Relaxed structures from a DFT study of Ag on Zn's site in ZnS (F-43m)

They can include metastable forms and reference structures, such as a clean host or a free molecule. Learned potentials proposed many of the starting structures, and made any amorphous part.

A periodic cell (AgS128Zn127, charge +1, net moment 2 μB), relaxed in HSE06:
256
Lattice="-10.8506 10.8506 10.8506 10.8506 -10.8506 10.8506 10.8506 10.8506 -10.8506" pbc="T T T"
Zn 5.426 5.426 -5.427
Zn 8.135 8.135 -5.422
S 4.07 4.07 -4.067
S 14.919 4.069 -4.069
S 6.781 6.781 -4.07
S 12.207 6.785 -4.078
S 9.495 9.496 -4.079
S 6.784 12.207 -4.078
S 4.069 14.92 -4.069
Zn 5.445 2.726 -2.721
Zn 10.851 2.712 -2.712
Zn 16.263 2.711 -2.71
Zn 2.726 5.444 -2.72
Zn 8.145 5.43 -2.716
Zn 13.559 5.428 -2.715
Zn 5.43 8.145 -2.716
Zn 10.851 8.14 -2.718
Zn 2.712 10.851 -2.711
Zn 8.14 10.852 -2.718
Zn 5.427 13.56 -2.715
Zn 2.711 16.264 -2.709
S 4.088 1.37 -1.356
S 9.496 1.357 -1.355
S 14.913 1.357 -1.355
S 20.295 1.402 -1.402
S 1.369 4.086 -1.355
S 6.792 4.077 -1.357
S 12.206 4.072 -1.359
S 4.076 6.791 -1.357
S 9.498 6.787 -1.36
S 1.356 9.496 -1.354
S 6.786 9.498 -1.36
S 4.072 12.206 -1.359
S 1.357 14.914 -1.355
Zn 5.443 0.005 -0.001
Zn 10.85 0 0.002
Zn 8.144 2.717 0
Zn 13.555 2.716 0.001
Zn 18.96 2.739 0.037
Zn 2.79 2.789 -0.014
Zn 0.004 5.442 -0.001
Zn 10.85 5.429 -0.002
Zn 5.457 5.457 -0.007
Zn 2.717 8.144 0
Zn 8.148 8.149 -0.005
Zn -0.001 10.85 0.002
Zn 5.429 10.85 -0.002
Zn 2.716 13.556 0.001
Ag 0 0 0.108
S 4.078 -1.353 1.356
S 9.495 -1.36 1.358
S 6.788 1.359 1.358
S 12.205 1.359 1.358
S 17.622 1.352 1.356
S 1.471 1.468 1.381
S -1.353 4.077 1.356
S 4.115 4.114 1.366
S 9.498 4.073 1.357
S 14.916 4.071 1.357
S 1.359 6.787 1.358
S 6.8 6.8 1.361
S 12.207 6.784 1.356
S -1.36 9.495 1.357
S 4.073 9.497 1.357
S 9.499 9.499 1.358
S 1.358 12.205 1.357
S 6.783 12.207 1.356
S 4.071 14.917 1.357
S 1.352 17.624 1.355
Zn 5.437 -2.718 2.718
Zn 2.743 0.002 2.725
Zn 8.143 0 2.713
Zn 13.556 0 2.713
Zn 18.957 -0.003 2.724
Zn 0.003 2.741 2.723
Zn 5.442 2.722 2.714
Zn 10.849 2.715 2.714
Zn 16.263 2.718 2.719
Zn -2.718 5.436 2.718
Zn 2.722 5.441 2.714
Zn 8.143 5.429 2.713
Zn 13.559 5.429 2.714
Zn -0.001 8.143 2.713
Zn 5.429 8.143 2.712
Zn 10.851 8.139 2.711
Zn 2.714 10.849 2.713
Zn 8.139 10.851 2.711
Zn -0.001 13.557 2.712
Zn 5.429 13.559 2.714
Zn 2.717 16.265 2.718
Zn -0.004 18.96 2.722
S 1.35 -1.351 4.043
S -1.352 1.35 4.043
S 9.493 -4.074 4.073
S 14.909 -4.076 4.074
S 6.785 -1.357 4.069
S 12.204 -1.357 4.069
S 17.617 -1.367 4.074
S 4.083 1.366 4.074
S 9.496 1.356 4.069
S 14.915 1.356 4.069
S 1.366 4.082 4.073
S 6.791 4.075 4.074
S 12.207 4.073 4.073
S -1.357 6.784 4.068
S 4.074 6.79 4.074
S 9.498 6.785 4.073
S -4.073 9.493 4.072
S 1.356 9.496 4.069
S 6.784 9.499 4.073
S -1.357 12.204 4.068
S 4.072 12.208 4.072
S -4.076 14.91 4.074
S 1.356 14.916 4.068
S -1.367 17.619 4.072
Zn 5.425 -5.426 5.426
Zn 10.856 -5.422 5.425
Zn 2.709 -2.71 5.416
Zn 8.141 -2.713 5.428
Zn 13.56 -2.71 5.425
Zn -0.001 0 5.418
Zn 5.434 -0.004 5.43
Zn 10.85 0 5.426
Zn 16.266 0.003 5.43
Zn -2.711 2.709 5.416
Zn 2.715 2.715 5.429
Zn 8.14 2.709 5.425
Zn 13.559 2.712 5.428
Zn -5.426 5.425 5.426
Zn -0.004 5.433 5.429
Zn 5.424 5.424 5.424
Zn 10.844 5.421 5.425
Zn -2.712 8.141 5.427
Zn 2.709 8.14 5.424
Zn 8.13 8.13 5.421
Zn 5.42 10.844 5.424
Zn -5.421 10.857 5.424
Zn -0.001 10.85 5.425
Zn -2.71 13.561 5.424
Zn 2.711 13.559 5.427
Zn 0.003 16.268 5.428
S 9.492 -6.784 6.79
S 6.78 -4.07 6.782
S 12.204 -4.066 6.783
S 4.065 -1.358 6.773
S 9.493 -1.356 6.782
S 14.917 -1.356 6.781
S 1.354 1.354 6.772
S 6.783 1.355 6.781
S 12.207 1.355 6.782
S -1.358 4.065 6.773
S 4.069 4.069 6.781
S 9.496 4.065 6.783
S -4.07 6.78 6.782
S 1.355 6.783 6.781
S 6.779 6.779 6.784
S 12.208 6.782 6.79
S -6.782 9.492 6.789
S -1.356 9.493 6.782
S 4.064 9.496 6.783
S 9.491 9.492 6.784
S -4.065 12.204 6.783
S 1.354 12.207 6.782
S 6.781 12.208 6.789
S -1.356 14.918 6.781
Zn 10.888 -8.109 8.128
Zn 8.138 -5.415 8.141
Zn 5.422 -2.71 8.136
Zn 10.85 -2.706 8.139
Zn 2.71 -0.002 8.133
Zn 8.138 -0.001 8.14
Zn -0.002 2.709 8.133
Zn 5.419 2.705 8.135
Zn 10.849 2.705 8.139
Zn -2.71 5.422 8.136
Zn 2.704 5.419 8.135
Zn 8.124 5.406 8.131
Zn -5.414 8.138 8.141
Zn -0.001 8.137 8.139
Zn 5.404 8.124 8.13
Zn 10.812 8.108 8.128
Zn 2.705 10.85 8.139
Zn 8.105 10.812 8.127
Zn -8.107 10.888 8.127
Zn -2.706 10.851 8.139
S -9.446 9.448 9.448
S 6.78 -6.782 9.493
S 4.068 -4.07 9.491
S 9.493 -4.065 9.496
S 1.356 -1.357 9.49
S 6.777 -1.356 9.492
S -1.357 1.356 9.49
S 4.063 1.351 9.49
S 9.493 1.354 9.496
S -4.07 4.069 9.491
S 1.351 4.063 9.49
S 6.773 4.058 9.494
S -6.781 6.781 9.493
S -1.356 6.777 9.492
S 4.057 6.773 9.494
S 9.48 6.764 9.495
S -4.064 9.493 9.496
S 1.354 9.493 9.496
S 6.762 9.48 9.495
Zn 2.71 -2.711 10.849
Zn -0.001 0 10.847
Zn 5.42 -0.001 10.849
Zn -2.711 2.71 10.849
Zn 2.701 2.701 10.846
Zn -0.001 5.42 10.849
Zn 5.392 5.393 10.844
Zn 10.845 5.408 10.85
Zn 8.059 8.061 10.836
Zn 5.406 10.845 10.85
Zn 5.417 -5.418 10.858
Zn 8.134 -2.706 10.851
Zn 8.132 2.706 10.851
Zn -5.418 5.417 10.858
Zn -8.11 8.111 10.888
Zn -2.706 8.134 10.851
Zn 2.705 8.133 10.851
S 6.779 -4.067 12.207
S 4.066 -1.358 12.207
S 1.35 1.35 12.209
S 6.777 1.352 12.208
S 4.049 4.05 12.212
S -1.358 4.066 12.207
S 9.49 4.063 12.208
S 6.735 6.735 12.217
S -4.067 6.779 12.207
S 1.352 6.777 12.208
S 9.378 9.382 12.23
S 4.062 9.49 12.208
Zn 5.421 -2.709 13.564
Zn 2.71 -0.001 13.562
Zn 8.135 0 13.564
Zn -0.002 2.71 13.562
Zn 5.421 2.706 13.563
Zn -2.709 5.421 13.565
Zn 2.706 5.421 13.563
Zn 8.127 5.408 13.565
Zn 0 8.135 13.564
Zn 5.407 8.127 13.565
S 6.781 -6.782 14.916
S 4.067 -4.068 14.924
S 1.355 -1.356 14.925
S -1.357 1.355 14.925
S 4.065 1.351 14.924
S -4.068 4.067 14.924
S 1.351 4.065 14.924
S -6.782 6.781 14.916
Zn 2.71 -2.711 16.274
Zn -0.001 -0.001 16.273
Zn -2.712 2.71 16.275
Zn 2.72 2.72 16.271
S 1.358 1.358 17.635

A periodic cell (AgS128Zn127, net moment 1 μB), relaxed in HSE06:
256
Lattice="-10.8506 10.8506 10.8506 10.8506 -10.8506 10.8506 10.8506 10.8506 -10.8506" pbc="T T T"
Zn 5.424 5.424 -5.425
Zn 8.137 8.137 -5.438
S 4.071 4.071 -4.064
S 14.911 4.075 -4.073
S 6.784 6.784 -4.075
S 12.205 6.79 -4.085
S 9.497 9.498 -4.089
S 6.789 12.205 -4.084
S 4.075 14.911 -4.073
Zn 5.439 2.719 -2.715
Zn 10.851 2.716 -2.712
Zn 16.264 2.722 -2.712
Zn 2.719 5.439 -2.715
Zn 8.145 5.433 -2.719
Zn 13.556 5.435 -2.72
Zn 5.432 8.145 -2.719
Zn 10.85 8.144 -2.726
Zn 2.715 10.851 -2.712
Zn 8.144 10.85 -2.726
Zn 5.435 13.556 -2.72
Zn 2.721 16.264 -2.712
S 4.089 1.366 -1.356
S 9.496 1.359 -1.355
S 14.912 1.361 -1.356
S 1.366 4.09 -1.356
S 6.793 4.079 -1.359
S 12.204 4.078 -1.359
S 4.079 6.793 -1.359
S 9.499 6.79 -1.362
S 1.359 9.496 -1.355
S 6.79 9.499 -1.362
S 4.077 12.204 -1.359
S 1.36 14.912 -1.356
Zn 5.436 0 0
Zn 10.851 0 0
Zn 16.265 0 0
Zn 8.143 2.72 0
Zn 13.558 2.72 -0.001
Zn 2.776 2.777 -0.014
Zn 0 5.436 0
Zn 10.851 5.434 0
Zn 5.455 5.455 -0.006
Zn 2.72 8.143 0
Zn 8.151 8.151 -0.002
Zn 0 10.851 0
Zn 5.434 10.851 0
Zn 2.72 13.558 -0.001
Zn 0 16.265 0
S 6.789 1.36 1.355
S 12.205 1.359 1.355
S 17.612 1.366 1.355
S 1.459 1.459 1.363
S 4.112 4.113 1.361
S 9.497 4.077 1.359
S 14.908 4.079 1.359
S 1.36 6.789 1.355
S 6.801 6.801 1.362
S 12.202 6.79 1.362
S 4.077 9.497 1.359
S 9.5 9.5 1.364
S 1.359 12.205 1.355
S 6.79 12.202 1.362
S 4.079 14.908 1.359
S 1.366 17.612 1.355
Zn 2.73 0.007 2.687
Zn 8.142 0 2.71
Zn 13.559 0 2.71
Zn 18.971 -0.007 2.688
Zn 0.007 2.73 2.687
Zn 5.437 2.721 2.711
Zn 10.85 2.716 2.712
Zn 16.262 2.72 2.715
Zn 2.721 5.437 2.711
Zn 8.145 5.435 2.72
Zn 13.556 5.433 2.718
Zn 0 8.142 2.71
Zn 5.435 8.146 2.72
Zn 10.851 8.144 2.726
Zn 2.715 10.85 2.712
Zn 8.144 10.851 2.726
Zn 0 13.559 2.71
Zn 5.432 13.556 2.718
Zn 2.719 16.262 2.715
Zn -0.008 18.971 2.688
S 1.352 -1.352 4.029
S -1.353 1.352 4.029
S 9.496 -4.069 4.072
S 14.911 -4.075 4.073
S 6.788 -1.356 4.067
S 12.205 -1.356 4.067
S 17.621 -1.361 4.063
S 4.079 1.361 4.062
S 9.496 1.356 4.067
S 14.913 1.356 4.067
S 1.361 4.08 4.062
S 6.79 4.075 4.072
S 12.205 4.07 4.072
S -1.356 6.788 4.067
S 4.075 6.79 4.072
S 9.496 6.79 4.084
S -4.07 9.497 4.072
S 1.356 9.496 4.067
S 6.789 9.497 4.084
S -1.356 12.205 4.067
S 4.07 12.205 4.072
S 1.356 14.913 4.067
S -1.361 17.622 4.063
Zn 5.424 -5.424 5.425
Zn 10.851 -5.422 5.431
Zn 2.705 -2.705 5.4
Zn 8.141 -2.711 5.426
Zn 13.561 -2.71 5.424
Zn 0 0 5.395
Zn 5.428 0 5.419
Zn 10.851 0 5.425
Zn 16.273 0 5.42
Zn -2.705 2.705 5.401
Zn 2.713 2.713 5.413
Zn 8.14 2.71 5.424
Zn 13.56 2.711 5.426
Zn -5.424 5.424 5.425
Zn -0.001 5.428 5.419
Zn 5.427 5.427 5.426
Zn 10.85 5.423 5.431
Zn -2.711 8.141 5.426
Zn 2.71 8.14 5.424
Zn 8.146 8.146 5.45
Zn -5.423 10.851 5.431
Zn 0 10.851 5.425
Zn 5.422 10.85 5.431
Zn -2.71 13.562 5.424
Zn 2.711 13.561 5.426
Zn 0 16.273 5.42
S 9.489 -6.771 6.787
S 6.776 -4.061 6.778
S 12.207 -4.062 6.783
S 4.061 -1.354 6.766
S 9.494 -1.354 6.783
S 14.92 -1.354 6.779
S 1.353 1.353 6.762
S 6.781 1.354 6.778
S 12.207 1.354 6.783
S -1.354 4.061 6.766
S 4.067 4.067 6.775
S 9.494 4.062 6.783
S -4.061 6.776 6.778
S 1.354 6.781 6.778
S 6.78 6.78 6.787
S 12.212 6.771 6.787
S -6.771 9.489 6.787
S -1.354 9.494 6.783
S 4.062 9.495 6.783
S 9.498 9.499 6.822
S -4.062 12.207 6.783
S 1.354 12.207 6.783
S 6.771 12.212 6.788
S -1.354 14.92 6.779
Zn 8.129 -5.413 8.139
Zn 5.415 -2.705 8.13
Zn 10.85 -2.708 8.14
Zn 2.706 0.001 8.125
Zn 8.135 0 8.138
Zn 0 2.707 8.125
Zn 5.418 2.706 8.132
Zn 10.851 2.708 8.14
Zn -2.705 5.416 8.131
Zn 2.705 5.418 8.132
Zn 8.131 5.412 8.136
Zn -5.413 8.129 8.139
Zn 0 8.135 8.138
Zn 5.411 8.132 8.136
Zn -2.708 10.851 8.14
Zn 2.708 10.851 8.14
Zn 10.843 -8.12 8.162
Zn 10.858 8.121 8.163
Zn -8.12 10.843 8.162
Zn 8.121 10.859 8.163
S 9.39 -9.39 9.487
S 6.737 -6.737 9.489
S 9.49 -4.061 9.495
S 4.049 -4.049 9.488
S 1.35 -1.35 9.487
S 6.773 -1.353 9.492
S -1.351 1.351 9.487
S 4.06 1.352 9.488
S 9.491 1.354 9.495
S -4.049 4.049 9.488
S 1.351 4.061 9.488
S 6.772 4.058 9.492
S -6.737 6.737 9.489
S -1.354 6.773 9.492
S 4.057 6.772 9.492
S 9.485 6.761 9.495
S -9.39 9.39 9.487
S -4.061 9.49 9.495
S 1.354 9.492 9.495
S 6.761 9.485 9.495
Zn 8.131 -2.707 10.85
Zn 2.7 2.7 10.848
Zn 5.395 5.395 10.845
Zn -2.708 8.131 10.85
Zn 8.074 8.074 10.837
Zn 8.073 -8.073 10.864
Zn 5.395 -5.395 10.856
Zn 2.7 -2.7 10.853
Zn 0 0 10.851
Zn 5.416 0 10.85
Zn -2.7 2.7 10.853
Zn 8.131 2.708 10.851
Zn -5.395 5.395 10.856
Zn 0 5.417 10.851
Zn -8.073 8.073 10.865
Zn 2.707 8.131 10.851
S 9.484 -6.761 12.206
S 6.771 -4.057 12.209
S 4.06 -1.351 12.212
S 9.491 -1.354 12.205
S 1.351 1.351 12.214
S 6.773 1.354 12.209
S 4.049 4.049 12.212
S -1.351 4.06 12.212
S 9.49 4.061 12.206
S 6.738 6.738 12.212
S -4.057 6.772 12.209
S 1.354 6.773 12.209
S 9.391 9.392 12.214
S -6.761 9.485 12.206
S -1.354 9.492 12.205
S 4.061 9.49 12.206
Zn 8.131 -5.411 13.565
Zn 5.418 -2.705 13.569
Zn 2.706 0 13.576
Zn 8.135 0.001 13.563
Zn 0 2.707 13.576
Zn 5.416 2.705 13.57
Zn -2.705 5.418 13.569
Zn 2.705 5.416 13.57
Zn 8.129 5.413 13.562
Zn -5.412 8.131 13.565
Zn 0 8.135 13.563
Zn 5.413 8.129 13.562
S 6.78 -6.78 14.914
S 4.067 -4.067 14.925
S 1.353 -1.353 14.939
S -1.353 1.353 14.939
S 4.061 1.354 14.935
S -4.067 4.067 14.925
S 1.354 4.061 14.935
S 6.776 4.061 14.923
S -6.78 6.78 14.914
Zn 2.713 -2.713 16.288
Zn 0 0 16.306
Zn -2.713 2.714 16.288
Zn 2.705 2.705 16.3
S 1.352 1.352 17.672
Ag 0 0 21.698

A periodic cell (AgS128Zn127, charge -1), relaxed in HSE06:
256
Lattice="-10.8506 10.8506 10.8506 10.8506 -10.8506 10.8506 10.8506 10.8506 -10.8506" pbc="T T T"
S 9.403 9.402 -9.404
Zn 10.826 8.131 -8.131
Zn 8.131 10.826 -8.131
S 9.489 6.753 -6.754
S 6.753 9.49 -6.753
Zn 5.422 5.422 -5.422
Zn 10.851 5.414 -5.414
Zn 8.134 8.133 -5.429
Zn 5.413 10.851 -5.414
S 4.068 4.068 -4.068
S 9.495 4.058 -4.059
S 14.914 4.073 -4.072
S 6.778 6.778 -4.064
S 12.208 6.781 -4.068
S 4.058 9.495 -4.058
S 9.494 9.494 -4.074
S 6.781 12.208 -4.068
S 4.072 14.914 -4.072
Zn 5.418 2.707 -2.707
Zn 10.852 2.706 -2.706
Zn 16.279 2.717 -2.717
Zn 2.707 5.418 -2.707
Zn 8.138 5.423 -2.712
Zn 13.562 5.427 -2.713
Zn 5.423 8.137 -2.712
Zn 10.849 8.14 -2.72
Zn 8.14 10.849 -2.719
Zn 2.706 10.852 -2.706
Zn 5.427 13.562 -2.713
Zn 2.716 16.28 -2.717
S 4.066 1.359 -1.359
S 9.491 1.353 -1.354
S 14.924 1.356 -1.356
S 1.359 4.066 -1.359
S 6.783 4.07 -1.357
S 12.208 4.067 -1.354
S 4.07 6.783 -1.357
S 9.496 6.783 -1.358
S 1.353 9.492 -1.354
S 6.783 9.496 -1.358
S 4.067 12.208 -1.354
S 1.356 14.924 -1.356
Ag -0.001 0.002 0.001
Zn 5.406 0 0
Zn 10.85 0 0
Zn 16.295 0 0
Zn 2.72 2.72 0.024
Zn 8.131 2.71 0.001
Zn 13.57 2.711 -0.001
Zn 0 5.406 0
Zn 5.437 5.437 0
Zn 10.851 5.425 0
Zn 2.711 8.131 0.001
Zn 8.144 8.144 -0.002
Zn 0 10.851 0
Zn 5.425 10.851 0
Zn 2.711 13.57 -0.001
Zn 0 16.295 0
S 4.066 -1.359 1.36
S 9.491 -1.354 1.353
S 14.924 -1.357 1.356
S 1.448 1.448 1.448
S 6.777 1.356 1.356
S 12.21 1.353 1.353
S 17.635 1.359 1.36
S -1.359 4.066 1.359
S 4.097 4.097 1.361
S 9.493 4.067 1.354
S 14.918 4.069 1.358
S 1.356 6.777 1.356
S 6.792 6.792 1.356
S 12.205 6.783 1.358
S -1.354 9.491 1.353
S 4.068 9.493 1.354
S 9.497 9.497 1.359
S 1.353 12.21 1.353
S 6.783 12.205 1.358
S -1.356 14.924 1.356
S 4.07 14.918 1.358
S 1.359 17.635 1.36
Zn 5.418 -2.707 2.707
Zn 10.852 -2.706 2.706
Zn 16.279 -2.717 2.717
Zn 2.72 0.024 2.72
Zn 8.131 0.001 2.711
Zn 13.57 -0.002 2.711
Zn 0.024 2.719 2.72
Zn 5.422 2.717 2.717
Zn 10.849 2.706 2.706
Zn 16.283 2.707 2.707
Zn -2.707 5.418 2.707
Zn 2.717 5.422 2.717
Zn 8.139 5.427 2.713
Zn 13.564 5.423 2.712
Zn 0.001 8.131 2.711
Zn 5.427 8.139 2.713
Zn 10.852 8.14 2.719
Zn 2.706 10.849 2.706
Zn -2.706 10.852 2.706
Zn 8.14 10.852 2.719
Zn -0.001 13.57 2.711
Zn 5.423 13.564 2.712
Zn -2.717 16.279 2.717
Zn 2.707 16.283 2.707
S 4.068 -4.068 4.068
S 9.495 -4.059 4.059
S 14.914 -4.073 4.073
S 1.359 -1.359 4.066
S 6.783 -1.358 4.07
S 12.208 -1.354 4.068
S -1.359 1.359 4.066
S 4.097 1.361 4.097
S 9.493 1.354 4.068
S 14.918 1.357 4.07
S -4.068 4.068 4.068
S 1.361 4.097 4.098
S 6.787 4.072 4.072
S 12.206 4.058 4.059
S -1.358 6.783 4.07
S 4.072 6.787 4.073
S 9.493 6.781 4.068
S -4.059 9.494 4.059
S 1.354 9.493 4.068
S 6.78 9.493 4.067
S -1.354 12.208 4.068
S 4.058 12.206 4.058
S -4.073 14.914 4.073
S 1.357 14.918 4.07
Zn 5.422 -5.423 5.422
Zn 10.85 -5.414 5.414
Zn 2.707 -2.707 5.418
Zn 8.137 -2.712 5.424
Zn 13.562 -2.713 5.427
Zn 0 0 5.407
Zn 5.437 0 5.437
Zn 10.851 0 5.425
Zn -2.707 2.707 5.418
Zn 2.717 2.717 5.422
Zn 8.139 2.713 5.427
Zn 13.564 2.712 5.424
Zn -5.423 5.422 5.422
Zn 0 5.437 5.437
Zn 5.428 5.428 5.428
Zn 10.851 5.413 5.414
Zn -2.712 8.137 5.424
Zn 2.713 8.139 5.427
Zn 8.143 8.143 5.432
Zn -5.414 10.85 5.414
Zn 0 10.85 5.425
Zn 5.413 10.851 5.414
Zn -2.713 13.562 5.427
Zn 2.712 13.564 5.424
S 9.489 -6.754 6.753
S 6.778 -4.064 6.778
S 12.208 -4.068 6.781
S 4.07 -1.357 6.783
S 9.496 -1.358 6.783
S 1.356 1.356 6.777
S 6.792 1.355 6.792
S 12.205 1.358 6.783
S -1.358 4.07 6.783
S 4.072 4.072 6.787
S 9.493 4.067 6.781
S -4.064 6.778 6.778
S 1.355 6.792 6.792
S 6.782 6.782 6.782
S 12.211 6.754 6.754
S -6.754 9.49 6.754
S -1.358 9.496 6.783
S 4.067 9.493 6.781
S 9.49 9.491 6.784
S -4.068 12.208 6.781
S 1.357 12.205 6.783
S 6.753 12.212 6.753
Zn 10.827 -8.131 8.131
Zn 8.133 -5.429 8.134
Zn 5.423 -2.712 8.138
Zn 10.849 -2.72 8.14
Zn 2.71 0.001 8.131
Zn 8.144 -0.002 8.144
Zn 0.001 2.711 8.131
Zn 5.427 2.713 8.139
Zn 10.852 2.72 8.14
Zn -2.712 5.423 8.137
Zn 2.713 5.427 8.139
Zn 8.143 5.432 8.143
Zn -5.43 8.134 8.134
Zn -0.002 8.144 8.145
Zn 5.432 8.143 8.143
Zn 10.874 8.131 8.131
Zn -8.132 10.827 8.131
Zn -2.72 10.849 8.14
Zn 2.719 10.852 8.14
Zn 8.13 10.874 8.131
S 9.403 -9.404 9.402
S -9.405 9.404 9.404
S 6.753 -6.754 9.49
S 4.059 -4.059 9.495
S 9.494 -4.074 9.494
S 1.353 -1.354 9.492
S 6.783 -1.358 9.496
S -1.354 1.353 9.492
S 4.068 1.354 9.493
S 9.497 1.359 9.497
S -4.059 4.058 9.495
S 1.354 4.067 9.493
S 6.781 4.067 9.493
S -6.754 6.754 9.49
S -1.358 6.783 9.496
S 4.067 6.781 9.493
S 9.491 6.784 9.491
S -4.074 9.494 9.494
S 1.359 9.497 9.497
S 6.783 9.491 9.491
Zn 8.131 -8.132 10.827
Zn 8.14 -2.72 10.849
Zn 2.706 2.706 10.849
Zn -8.132 8.132 10.827
Zn -2.72 8.14 10.849
Zn 5.414 -5.414 10.851
Zn 2.706 -2.707 10.852
Zn 0 0 10.851
Zn 5.425 0 10.851
Zn -2.706 2.706 10.852
Zn 8.14 2.719 10.852
Zn -5.414 5.414 10.851
Zn 0 5.425 10.851
Zn 5.413 5.413 10.851
Zn 2.719 8.14 10.852
Zn 8.13 8.13 10.874
S 6.781 -4.068 12.208
S 4.067 -1.355 12.208
S 1.353 1.353 12.21
S 6.783 1.357 12.205
S -1.354 4.067 12.208
S 4.058 4.058 12.207
S -4.068 6.781 12.208
S 1.357 6.783 12.205
S 6.753 6.753 12.212
Zn 5.427 -2.713 13.563
Zn 2.711 -0.002 13.57
Zn -0.001 2.71 13.57
Zn 5.424 2.711 13.564
Zn -2.713 5.427 13.562
Zn 2.712 5.423 13.564
S 4.072 -4.073 14.914
S 1.356 -1.357 14.925
S -1.356 1.356 14.924
S 4.07 1.357 14.918
S -4.072 4.072 14.914
S 1.357 4.07 14.918
Zn 2.717 -2.717 16.28
Zn 0 0 16.295
Zn -2.717 2.716 16.279
Zn 2.707 2.707 16.283
S 1.359 1.359 17.635
